ordered Cd₀.₆₂₅Zn₀.₃₇₅Se (No. 156), neutral antisite Cd on the Zn sublattice (site 3 of 3), 48-atom simulation cell | GGA-PBEsol | calculated widest band gap in the vicinity of the Fermi level: 0.606 eV | calculated energy gap between occupied and unoccupied states: 0.606 eV
(11-20) Zn₅S₂SeTe₂ surface (No. 160), thickness t = 4.0 Å | N12 | valence band maximum below the vacuum level: 5.6 eV
Sc4Pt2AuAg (R-3m), neutral Pt-on-Au antisite, 32-atom cell | r2SCAN+SOC | N(E) within ~0.4 eV of EF: 0.640 states/eV per atom
LaRhGa (No. 129), Pb substituting for Ga, substitution level 1/8 | HSE06 hybrid DFT | substitutional energy: 0.6 eV
VMoRu (P4/nmm), (100) surface, 4.5 Å film | r2SCAN+D3(BJ) (remark: doubtful) | N(E) within ~0.2 eV of EF: 0.976 states/eV per atom | spin polarization around the Fermi energy: 22.75 % | largest local magnetic moment (spin contribution): 1.753 μB
(100) Pt₄Ni₅ surface (No. 139), thickness t = 7.8 Å | HSE06 hybrid DFT (remark: doubtful: the cells may be in different spin or electronic states, so their differences needn't come from the stated change) | net magnetic moment μ: 0.8 μ_B/atom
SrSiO3 (Pm-3m), Cu substituting for Si, 1 in 8 | revM11 (remark: doubtful: the moment doesn't fit the electron count, so bands are partly filled on this k-mesh) | calculated widest band gap in the vicinity of the Fermi level: 4.909 eV | calculated energy gap between occupied and unoccupied states: 0.000 eV | total spin magnetic moment of the cell: 2.5 μB | largest local magnetic moment (spin contribution): 1.107 μB
ordered Mg₀.₅Hg₀.₅S (No. 8) | r2SCAN meta-GGA (remark: without LO-TO splitting) | maximum zone-center phonon frequency (no LO-TO splitting): 348 1/cm
Mn₂CoS₅O (No. 8) | r2SCAN+rVV10 | enthalpy of formation: -0.8 eV atom⁻¹
(101) Hf₂PdH₂ surface (No. 139), thickness t = 9.2 Å | HSE06 hybrid DFT | N(E) within ~0.2 eV of EF: 0.413 states/eV per atom
(001) Pd₆NiIn₅ surface (No. 71), thickness t = 6.5 Å | r2SCAN+rVV10 (remark: doubtful) | WF: 4.4 eV
TaNi4Al5 (P4/mmm) | GGA-PBEsol | elastic stiffness coefficient c33: 219.9 GPa | elastic stiffness coefficient c44: 127.0 GPa | Poisson's ratio from the Hill-averaged bulk and shear moduli: 0.283 | aggregate compressional wave velocity VP: 6.309 km/s | speed of sound (shear waves, polycrystal): 3.472 km/s | θD from elastic constants: 494.8 K
(110) Rb₂TeO₂F₄ surface (No. 12), thickness t = 5.2 Å | SevenNet-l3i5 (machine-learned potential) | specific surface energy: 0.2 J m⁻²
(001) Au₅Cu₆Zn surface (No. 71), thickness t = 5.9 Å | r2SCAN meta-GGA (remark: doubtful) | WF: 5.0 eV
(100) Ti₂Ag₃ surface (No. 129), thickness t = 10.0 Å | GGA-PBEsol | specific surface energy: 1.8 J m⁻²
RuB (No. 187), Ag substituting for Ru, substitution level 1/18 | MACE-MPA-0 (machine-learned potential) | substitutional energy: 2.7 eV
BaSr₂Fe₂O₆ (No. 139) | PET-OMat-S (machine-learned potential) (remark: not the ground state) | average volume per atom: 15 Å^3/atom
MgZn₂SSe₂ (No. 119) | SevenNet-0 (machine-learned potential) | average volume per atom: 24 Å^3/atom
(110) ZrTaIr₂ surface (No. 123), thickness t = 10.5 Å | HSE06 hybrid DFT (remark: doubtful: it includes the strain energy of another functional's geometry) | specific surface energy: 2.5 J m⁻²
ZrIrCo₄ (No. 216) | optB88-vdW | N(E) within ~0.4 eV of EF: 1.335 states/eV per atom | spin polarization around the Fermi energy: -55.69 % | largest local magnetic moment (spin contribution): 1.406 μB
AuAsS₄ (No. 2) | PET-OMat-S+D3(BJ) (machine-learned potential) | enthalpy of formation: 0.0 eV atom⁻¹
Mo₂IrRh₅ (No. 38), neutral antisite Mo on the Rh sublattice (site 2 of 3), 32-atom simulation cell | r2SCAN+SOC | N(E) within ~0.4 eV of EF: 0.707 states/eV per atom
(10-10) CoCuSn₆ surface (No. 148), thickness t = 5.3 Å | HSE06 hybrid DFT | WF: 4.6 eV
RhSeI (No. 11) | rev-vdW-DF2 | lowest optical phonon frequency at Γ (imaginary shown as negative): 86.04 1/cm
Ta₂Nb₂MoSe₁₀ (No. 160) | HSE06+D3(BJ) | N(E) within ~0.4 eV of EF: 0.476 states/eV per atom
Pd (Fm-3m), (311) surface, 10.5 Å film | HSE06 hybrid DFT | WF: 5.0 eV; vs measured: Pd (fcc, Fm-3m): work function = 5.12 eV
Ru₅Rh₂Al₇ (No. 10), Si substituting for Al (site 3 of 4), substitution level 1/14 | HSE06 hybrid DFT | substitutional energy: -0.5 eV
MnPd₄Cu₄, (110) slab, approximately 11 Å thick, indexed in the unit cell of the ordered structure | GGA-PBEsol | WF: 5.0 eV
CsTlCu₂Ti₂Se₆ (No. 6) | r2SCAN meta-GGA | average distance d_avg from Tl to the 6 nearest atoms: 3.425 Å | average distance d_avg from Cs to the 6 nearest atoms: 3.507 Å
Sr2SnO4 (P42/ncm) | GGA-PBEsol | enthalpy of formation: -2.5 eV atom⁻¹
Ta₂Mo₃ (No. 123) | GGA-PBEsol | lowest optical phonon frequency at Γ (imaginary shown as negative): 49.92 1/cm
InGa₅N₅As (No. 8), Si substituting for Ga (site 2 of 5), substitution level 1/15 | GGA-PBEsol | N(E) within ~0.4 eV of EF: 0.087 states/eV per atom